orthorhombic InOF(100) deposited on tetragonal CuInS2(110)
functional: r2SCAN+rVV10
work of separation: 0.969 J/m²
shortest distance across: 2.10 Å
interface dipole: 0.880 eV

MoSe2/HfSe2 vdW heterojunction
functional: r2SCAN+rVV10 with HSE06 band edges
electron barrier from the lower sheet into the upper: 0.907 eV

orthorhombic TlF(100) deposited on cubic AlP(110)
functional: r2SCAN+rVV10
work of separation: 0.252 J/m²
shortest distance across: 3.31 Å
interface dipole: -0.255 eV

tetragonal GeO2(100) deposited on monoclinic ZrO2(110)
functional: r2SCAN+rVV10
work of separation: 0.870 J/m²
shortest distance across: 1.81 Å
interface dipole: 1.99 eV

Au/AlGaSb2(001) stack
functional: r2SCAN
interface energy: -0.133 J/m²

A15 Nb3Au(100) deposited on cubic MgS(100), fit 2
functional: r2SCAN+rVV10
shortest distance across: 2.55 Å
interface dipole: 1.42 eV

Fm-3m Pt(100) on Fm-3m ThSe(100)
functional: r2SCAN+rVV10
work of separation: 3.91 J/m²
shortest distance across: 2.58 Å
contact potential: 3.14 eV

Ag(001) on CaF2(110) (fluorite structure)
functional: r2SCAN+rVV10 with HSE06 band edges
electron barrier: 4.30 eV

junction between AlxGa1−xN (x = 0.8125) and In0.125Al0.75Ga0.125N (substrate: Al0.5625Ga0.4375N(0001))
functional: HSE06 + spin-orbit coupling
electron barrier from the first layer into the second: -0.613 eV
theoretical first layer's gap: 4.96 eV
theoretical second layer's gap: 4.12 eV

Ir(111) bonded to LaInO3(100)
functional: r2SCAN+rVV10 with HSE06 band edges
electron barrier: 1.86 eV

trigonal CaI2(0001) deposited on cubic Si(110), fit 2
functional: r2SCAN+rVV10
work of separation: 0.193 J/m²
shortest distance across: 3.89 Å
interface dipole: -0.266 eV

ZrSeS/MoTeSe vdW heterojunction
functional: r2SCAN+rVV10 with HSE06 band edges
remark: this method failed a lab check: barrier for holes
hole barrier from the lower sheet into the upper: 0.441 eV